Compound & Symmetry & Case & Functional & Remark & Result & experiment \\
\hline
beta-Nb2C & P-31m & at 300 K & r2SCAN meta-GGA & metallic, and in good metals electrons carry most of the heat; the lattice part leaves out scattering by electrons, so may be too high & electronic thermal conductivity from the Wiedemann–Franz law at room temperature 20 W m⁻¹ K⁻¹; lattice thermal conductivity (κ$_{l}$) along [100] 45 W m⁻¹ K⁻¹; b-axis lattice thermal conductivity 45 W m⁻¹ K⁻¹; κ$_{L}$,c 48 W m⁻¹ K⁻¹ & Nb2C (hcp, P63/mmc): thermal conductivity = 17 W/(m K) (296 K) \\
anti-NiAs-type NbN & - & absolute temperature 300 K & r2SCAN meta-GGA & metallic, and in good metals electrons carry most of the heat; the lattice part leaves out scattering by electrons, so may be too high & electronic thermal conductivity from the Wiedemann–Franz law at room temperature 41 W m⁻¹ K⁻¹; κ$_{L}$ along a in a single 100 nm grain 56 W m⁻¹ K⁻¹; intragranular κ$_{lat}$ along the b axis (grain size 100 nm) 56 W m⁻¹ K⁻¹; lattice thermal conductivity along the c axis within a single 100 nm grain 37 W m⁻¹ K⁻¹ & - \\
tetragonal WSi2 & I4/mmm & at 300 K & r2SCAN meta-GGA & metallic, and in good metals electrons carry most of the heat; the lattice part leaves out scattering by electrons, so may be too high & electronic thermal conductivity from the Wiedemann–Franz law at room temperature 71 W m⁻¹ K⁻¹; lattice component of thermal conductivity (κ$_{l}$) 30 W m⁻¹ K⁻¹; κ$_{L}$ (isotopically pure) 32 W m⁻¹ K⁻¹; lattice thermal conductivity of a polycrystal with 100 nm grains 17 W m⁻¹ K⁻¹; lattice heat diffusivity 11 mm²/s; isochoric volumetric heat capacity 2.63 MJ/(m³ K); heat-capacity-weighted anharmonic phonon linewidth as a percentage of frequency 0.44 & thermal conductivity = 46 W/(m K) (298 K) \\
Sc$_{5}$Ge$_{4}$ & Pnma, orthorhombic & absolute temperature 300 K & r2SCAN meta-GGA & metallic, and in good metals electrons carry most of the heat; the lattice part leaves out scattering by electrons, so may be too high & κ$_{e}$ at room temperature (Wiedemann–Franz, PBEsol) 4.6 W m⁻¹ K⁻¹; lattice thermal conductivity (κ$_{l}$) along [100] 2.5 W m⁻¹ K⁻¹; b-axis lattice thermal conductivity 2.6 W m⁻¹ K⁻¹; κ$_{L}$,c 2.5 W m⁻¹ K⁻¹ & - \\
Zr$_{3}$AlN & Cmcm, orthorhombic & absolute temperature 300 K & r2SCAN meta-GGA & metallic, and in good metals electrons carry most of the heat; the lattice part leaves out scattering by electrons, so may be too high & electronic thermal conductivity from the Wiedemann–Franz law at room temperature 23 W m⁻¹ K⁻¹; lattice thermal conductivity (κ$_{l}$) along [100] 18 W m⁻¹ K⁻¹; b-axis lattice thermal conductivity 12 W m⁻¹ K⁻¹; κ$_{L}$,c 17 W m⁻¹ K⁻¹ & - \\
AlTi$_{4}$N$_{3}$ MAX phase & - & absolute temperature 300 K & r2SCAN meta-GGA & metallic, and in good metals electrons carry most of the heat; the lattice part leaves out scattering by electrons, so may be too high & electronic thermal conductivity from the Wiedemann–Franz law at room temperature 16 W m⁻¹ K⁻¹; lattice thermal conductivity (κ$_{l}$) along [100] 40 W m⁻¹ K⁻¹; b-axis lattice thermal conductivity 40 W m⁻¹ K⁻¹; κ$_{L}$,c 16 W m⁻¹ K⁻¹ & thermal conductivity = 12 W/(m K) (ceramic) \\
Ni3Cu & Pm-3m & at 300 K & r2SCAN meta-GGA & metallic, and in good metals electrons carry most of the heat; the lattice part leaves out scattering by electrons, so may be too high & κ$_{e}$ at room temperature (Wiedemann–Franz, PBEsol) 320 W m⁻¹ K⁻¹; lattice component of thermal conductivity (κ$_{l}$) 24 W m⁻¹ K⁻¹; κ$_{L}$ (isotopically pure) 27 W m⁻¹ K⁻¹; lattice thermal conductivity of a polycrystal with 100 nm grains 19 W m⁻¹ K⁻¹; lattice heat diffusivity 6.8 mm²/s; isochoric volumetric heat capacity 3.56 MJ/(m³ K); heat-capacity-weighted anharmonic phonon linewidth as a percentage of frequency 0.82 & - \\
SrNb$_{4}$O$_{6}$ & P4/mmm, tetragonal & absolute temperature 300 K & r2SCAN meta-GGA & metallic, and in good metals electrons carry most of the heat; the lattice part leaves out scattering by electrons, so may be too high & electronic thermal conductivity from the Wiedemann–Franz law at room temperature 19 W m⁻¹ K⁻¹; lattice thermal conductivity (κ$_{l}$) along [100] 6.9 W m⁻¹ K⁻¹; b-axis lattice thermal conductivity 6.9 W m⁻¹ K⁻¹; κ$_{L}$,c 1.9 W m⁻¹ K⁻¹ & - \\
NbGe2 & P6222 & at 300 K & r2SCAN meta-GGA & metallic, and in good metals electrons carry most of the heat; the lattice part leaves out scattering by electrons, so may be too high & electronic thermal conductivity from the Wiedemann–Franz law at room temperature 13 W m⁻¹ K⁻¹; lattice thermal conductivity (κ$_{l}$) along [100] 8.3 W m⁻¹ K⁻¹; b-axis lattice thermal conductivity 8.3 W m⁻¹ K⁻¹; κ$_{L}$,c 13 W m⁻¹ K⁻¹ & thermal conductivity = 0.31 W/(cm K) \\
TaW & Fd-3m & at 300 K & r2SCAN meta-GGA & metallic, and in good metals electrons carry most of the heat; the lattice part leaves out scattering by electrons, so may be too high & electronic thermal conductivity from the Wiedemann–Franz law at room temperature 100 W m⁻¹ K⁻¹; lattice component of thermal conductivity (κ$_{l}$) 98 W m⁻¹ K⁻¹; κ$_{L}$ (isotopically pure) 110 W m⁻¹ K⁻¹; lattice thermal conductivity of a polycrystal with 100 nm grains 41 W m⁻¹ K⁻¹; lattice heat diffusivity 41 mm²/s; isochoric volumetric heat capacity 2.36 MJ/(m³ K); heat-capacity-weighted anharmonic phonon linewidth as a percentage of frequency 0.10 & - \\
AlB2-type ScB2 & P6/mmm & at 300 K & r2SCAN meta-GGA & metallic, and in good metals electrons carry most of the heat; the lattice part leaves out scattering by electrons, so may be too high & electronic thermal conductivity from the Wiedemann–Franz law at room temperature 84 W m⁻¹ K⁻¹; lattice thermal conductivity (κ$_{l}$) along [100] 81 W m⁻¹ K⁻¹; b-axis lattice thermal conductivity 81 W m⁻¹ K⁻¹; κ$_{L}$,c 66 W m⁻¹ K⁻¹ & - \\
D019 WIr$_{3}$ & - & absolute temperature 300 K & r2SCAN meta-GGA & metallic, and in good metals electrons carry most of the heat; the lattice part leaves out scattering by electrons, so may be too high & electronic thermal conductivity from the Wiedemann–Franz law at room temperature 41 W m⁻¹ K⁻¹; lattice component of thermal conductivity (κ$_{l}$) 25 W m⁻¹ K⁻¹; κ$_{L}$ (isotopically pure) 26 W m⁻¹ K⁻¹; lattice thermal conductivity of a polycrystal with 100 nm grains 17 W m⁻¹ K⁻¹; lattice heat diffusivity 9.1 mm²/s; isochoric volumetric heat capacity 2.74 MJ/(m³ K); heat-capacity-weighted anharmonic phonon linewidth as a percentage of frequency 0.24 & - \\
Hf$_{2}$Ge & I4/mcm, tetragonal & absolute temperature 300 K & r2SCAN meta-GGA & metallic, and in good metals electrons carry most of the heat; the lattice part leaves out scattering by electrons, so may be too high & electronic thermal conductivity from the Wiedemann–Franz law at room temperature 31 W m⁻¹ K⁻¹; lattice component of thermal conductivity (κ$_{l}$) 20 W m⁻¹ K⁻¹; κ$_{L}$ (isotopically pure) 22 W m⁻¹ K⁻¹; lattice thermal conductivity of a polycrystal with 100 nm grains 10 W m⁻¹ K⁻¹; lattice heat diffusivity 9.8 mm²/s; isochoric volumetric heat capacity 2.06 MJ/(m³ K); heat-capacity-weighted anharmonic phonon linewidth as a percentage of frequency 0.31 & - \\
In$_{3}$SnO$_{6}$ & R$\bar{3}$, rhombohedral & absolute temperature 300 K & r2SCAN meta-GGA & metallic, and in good metals electrons carry most of the heat; the lattice part leaves out scattering by electrons, so may be too high & electronic thermal conductivity from the Wiedemann–Franz law at room temperature 44 W m⁻¹ K⁻¹; lattice component of thermal conductivity (κ$_{l}$) 4.5 W m⁻¹ K⁻¹; κ$_{L}$ (isotopically pure) 4.5 W m⁻¹ K⁻¹; lattice thermal conductivity of a polycrystal with 100 nm grains 2.9 W m⁻¹ K⁻¹; lattice heat diffusivity 1.8 mm²/s; isochoric volumetric heat capacity 2.56 MJ/(m³ K); heat-capacity-weighted anharmonic phonon linewidth as a percentage of frequency 3.3 & - \\
beta-W & - & absolute temperature 300 K & r2SCAN meta-GGA & metallic, and in good metals electrons carry most of the heat; the lattice part leaves out scattering by electrons, so may be too high & electronic thermal conductivity from the Wiedemann–Franz law at room temperature 58 W m⁻¹ K⁻¹; lattice component of thermal conductivity (κ$_{l}$) 69 W m⁻¹ K⁻¹; κ$_{L}$ (isotopically pure) 79 W m⁻¹ K⁻¹; lattice thermal conductivity of a polycrystal with 100 nm grains 31 W m⁻¹ K⁻¹; lattice heat diffusivity 28 mm²/s; isochoric volumetric heat capacity 2.45 MJ/(m³ K); heat-capacity-weighted anharmonic phonon linewidth as a percentage of frequency 0.10 & W (bcc, Im-3m): thermal conductivity = 173 W/(m K) (298 K) \\
TaPt$_{2}$ & Cmcm, orthorhombic & absolute temperature 300 K & r2SCAN meta-GGA & metallic, and in good metals electrons carry most of the heat; the lattice part leaves out scattering by electrons, so may be too high & electronic thermal conductivity from the Wiedemann–Franz law at room temperature 32 W m⁻¹ K⁻¹; lattice component of thermal conductivity (κ$_{l}$) 2.8 W m⁻¹ K⁻¹; κ$_{L}$ (isotopically pure) 2.8 W m⁻¹ K⁻¹; lattice thermal conductivity of a polycrystal with 100 nm grains 2.2 W m⁻¹ K⁻¹; lattice heat diffusivity 1.1 mm²/s; isochoric volumetric heat capacity 2.50 MJ/(m³ K); heat-capacity-weighted anharmonic phonon linewidth as a percentage of frequency 2.7 & - \\